Computed values

gallium monoarsenide, W dopant on a Ga site, charge 0, spin 1/2, about D2d symmetry, nucleus: As with 4 Ga at 2.45 to 2.46 Å, 6.17 Å from the atom with the most spin, mean of 4 alike
functional: r²SCAN on HSE06 geometries
remark: the ground state is unsure; the isotropic part lacks core polarization; in a test radical the isotropic part was over 25% off the all-electron value
⁷⁵As isotropic hyperfine coupling constant a_iso: 10.6 MHz
axial component T of the As-75 hyperfine tensor (A∥ = a_iso + 2T): 1.75 MHz

diamond (carbon), C self-interstitial adjacent to As on a lattice site, charge 0, spin 1/2, about Cs symmetry, nucleus: As with 5 C at 1.79 to 2.01 Å, part of the defect, 2.41 Å from the atom with the most spin
functional: PBEsol on HSE06 geometries
remark: its atoms moved far from the named sites; the isotropic part lacks core polarization; in a test radical the isotropic part was over 25% off the all-electron value
⁷⁵As isotropic hyperfine coupling constant a_iso: -1.40 MHz
axial component T of the As-75 hyperfine tensor (A∥ = a_iso + 2T): 0.42 MHz

gallium mononitride, Ca dopant on a Ga site adjacent to an As dopant on a N site, charge 0, spin 1/2, about C3v symmetry, nucleus: As with 3 Ga at 2.28 Å and 1 Ca at 2.63 Å, part of the defect and with the most spin
functional: r²SCAN on HSE06 geometries
remark: the isotropic part lacks core polarization; in a test radical the isotropic part was over 25% off the all-electron value
⁷⁵As isotropic hyperfine coupling constant a_iso: 14.6 MHz
axial component T of the As-75 hyperfine tensor (A∥ = a_iso + 2T): 222 MHz

gallium monophosphide, As dopant on a Ga site, charge -1, spin 1/2, about C3v symmetry, nucleus: As with 3 P at 2.40 to 2.42 Å, part of the defect and with the most spin
functional: HSE06
remark: the isotropic part lacks core polarization; in a test radical the isotropic part was over 25% off the all-electron value
⁷⁵As isotropic hyperfine coupling constant a_iso: 1618 MHz
axial component T of the As-75 hyperfine tensor (A∥ = a_iso + 2T): 114 MHz